Simulation summary

[PBE] CdZnSe2 [P-4m2] (remark: doubtful): average high-frequency dielectric constant = 8.068, polarization-averaged long-wavelength refractive index = 2.840
[PBE] GaY2N3 [P3m1] (remark: doubtful): average high-frequency dielectric constant = 7.252
[PBE] Ba2ZrTiO6 [Fm-3m], at 10 gigapascals: average high-frequency dielectric constant = 5.609
[PBE+D3(BJ)] vacancy-ordered double perovskite cesium hexachlorotellurate: average high-frequency dielectric constant = 3.330, polarization-averaged long-wavelength refractive index = 1.825, birefringence (ne − no) = 0.000